Calculated properties

Task: estimate the r2SCAN+rVV10 result for orthorhombic SiS2 (space group Ibam).
Answer: net moment 0.00 μB per atom

Q: What does r2SCANh give for Ca1 Li2 Te2 (space group P-3m1, no. 164)?
A: The net moment is 0.00 μB per atom.

Task: estimate the r2SCAN+rVV10 result for Pr1 Te2 Tl1 (space group R-3m, no. 166) (remark: 4f moments left out).
Answer: net moment 0.00 μB per atom

Task: estimate the r2SCAN+U result for Mn3 Nb6 O11 (space group P-3m1, no. 164) (remark: the magnetic order is undecided).
Answer: net moment 0.00 μB per atom

Task: estimate the r2SCAN+rVV10 result for As1 Ba2 F7 (space group P21/c, no. 14).
Answer: net moment 0.00 μB per atom

Q: What does r2SCAN+rVV10 give for Al1 Ge2 Ni2 (space group P3m1, no. 156)?
A: The net moment is 0.00 μB per atom.

Q: What does rev-vdW-DF2 give for Bi1 Ca6 O6 (space group I4/mmm, no. 139)?
A: The net moment is 0.00 μB per atom.

Task: estimate the r²SCAN result for Se1 Te2 (space group P2/c, no. 13).
Answer: net moment 0.00 μB per atom

Q: What does r2SCAN+U give for La2 Ni2 O7 (space group Fd-3m, no. 227)?
A: The net moment is 0.00 μB per atom.

Q: What does GGA-PBEsol give for NaLaAl4Si4 (space group P-3m1)?
A: The net moment is 0.00 μB per atom.

Task: estimate the r²SCAN result for Ni2 Pr1 Si2 (space group I4/mmm, no. 139) (remark: 4f moments left out).
Answer: net moment 0.00 μB per atom

Task: estimate the HSE result for BaSnIr2O6 (space group P63/m).
Answer: net moment 0.00 μB per atom

Q: What does r²SCAN give for Bi1 Ir3 S6 (space group P-31c, no. 163)?
A: The net moment is 0.00 μB per atom.

Q: What does HSE give for MnPd3O8 (space group R-3m)?
A: The net moment is 0.00 μB per atom.

Q: What does r²SCAN give for MgBe13Te14 (space group P3)?
A: The net moment is 0.00 μB per atom.

Task: estimate the r²SCAN result for B6 Cd1 Hf2 Mg2 Pd1 (space group P3m1, no. 156).
Answer: net moment 0.00 μB per atom

Task: estimate the HSEsol result for Ba1 Hf1 Te4 Tl2 (space group I-42m, no. 121).
Answer: net moment 0.00 μB per atom

Task: estimate the r²SCAN result for CaIr2P2 (space group I4/mmm).
Answer: net moment 0.00 μB per atom

Q: What does GGA-PBEsol give for ordered Hf0.5Ti0.5N (space group I41/amd, no. 141)?
A: The net moment is 0.00 μB per atom.

Task: estimate the GGA-PBEsol result for Ce1 O6 Pb1 Te1 (space group P212121, no. 19).
Answer: net moment 0.00 μB per atom

Task: estimate the r²SCAN result for Ga1 O6 Pb1 Sb1 (space group P42nm, no. 102).
Answer: net moment 0.00 μB per atom

Task: estimate the r2SCAN+rVV10 result for Rb3LiBr4 (space group Pmmn).
Answer: net moment 0.00 μB per atom

Q: What does r2SCANh give for F1 La3 N4 Si1 (space group Pnma, no. 62)?
A: The net moment is 0.00 μB per atom.

Q: What does r²SCAN give for Al1 C1 Ti2 (space group P4/nmm, no. 129)?
A: The net moment is 0.00 μB per atom.

Q: What does r²SCAN give for Li2CuSb (space group Cmcm)?
A: The net moment is 0.00 μB per atom.

Task: estimate the HSE result for ordered Ga0.2Al0.8As (space group P21, no. 4).
Answer: net moment 0.00 μB per atom

Q: What does r2SCAN+rVV10 give for defect chalcopyrite ZnGa2Te4?
A: The net moment is 0.00 μB per atom.

Task: estimate the HSE result for ordered Cd0.5Zn0.5O (space group I-42d, no. 122).
Answer: net moment 0.00 μB per atom

Task: estimate the r2SCAN+rVV10 result for CdSn2O5 (space group Cmcm).
Answer: net moment 0.00 μB per atom

Task: estimate the r²SCAN result for monoclinic Sn7Pt2Bi2Er9SmGe2SiO42 (space group C2/m) (remark: 4f moments left out).
Answer: net moment 0.00 μB per atom

Q: What does r²SCAN give for Cs6 O7 Sn2 (space group P21/c, no. 14)?
A: The net moment is 0.00 μB per atom.

Task: estimate the r²SCAN result for ZnCoS2 (space group Pmc21).
Answer: net moment 0.00 μB per atom